When a surface Ru atom (bonded to 9 Ru, and to Ta of the adsorbate; level with the adsorbate-free surface's top heavy atom) beside intact adsorbed Ta(NtBu)(NEt2)3 on clean (0001) surface of ruthenium (coverage 0.63 per nm²) is calculated with r2SCAN on r2SCAN+rVV10 geometries, the Bader charge of Ru (ground state) is -0.32 e and the Bader charge of Ru (with the core hole, counting its charge) is -0.59 e.